First-principles data

* lead magnesium sulfide PbMgS2 [Pmmn, No. 59]: GGA-PBEsol volume 22 Å³ per atom
* RuFeCoGa [F-43m]: GGA-PBEsol volume 12 Å³ per atom
* hafnium tantalum nitride Hf3Ta2N5 [C2/m, No. 12], biaxially strained by +3.6% in the (001) plane: r²SCAN volume 12 Å³ per atom
* scandium titanium nitride ScTi5N6 [C2/m, No. 12], external pressure of 8 GPa: GGA-PBEsol volume 9 Å³ per atom
* iron aluminum silicide FeAlSi2 [Cmcm, No. 63], under uniaxial strain of +3% in the [001] direction: PET-OMat-S (machine-learned potential) volume 13 Å³ per atom
* Pb4SrSe4S [Immm, No. 71]: HSE volume 29 Å³ per atom
* iron cobalt boride FeCoB2 [P1, No. 1]: GGA-PBEsol volume 8 Å³ per atom
* Hf5Se3S [Cm]: GGA-PBEsol volume 20 Å³ per atom